When Ba1 Cu10 La1 (space group Pmmm) is calculated with r2SCAN, the permittivity at 633 nm (ε1) is -6.2 and the permittivity at 633 nm (ε2) is 9.5.

We ran r2SCAN on TaRu3 (space group P63/mmc) and found that its permittivity at 633 nm (ε1) is -2.4 and its permittivity at 633 nm (ε2) is 38.

We ran r2SCAN on Au2 Sc1 Sn1 (space group Fm3̄m) and found that its permittivity at 633 nm (ε1) is -11 and its permittivity at 633 nm (ε2) is 19.

We ran r2SCAN on Co1 Ga5 Sc1 (space group P4/mmm) and found that its permittivity at 633 nm (ε1) is 8.2 and its permittivity at 633 nm (ε2) is 22.

When κ-Co₃AlC is calculated with r2SCAN, the permittivity at 633 nm (ε1) is 0.84 and the permittivity at 633 nm (ε2) is 24.

When YRuGe2 (space group P21/m) is calculated with r2SCAN, the permittivity at 633 nm (ε1) is 2.5 and the permittivity at 633 nm (ε2) is 17.

When Pd6 S1 Sn2 (space group P6̄2m) is calculated with r2SCAN, the permittivity at 633 nm (ε1) is -4.8 and the permittivity at 633 nm (ε2) is 16.

When Mg1 Pt8 Y3 (space group R3m) is calculated with r2SCAN, the permittivity at 633 nm (ε1) is 8.8 and the permittivity at 633 nm (ε2) is 23.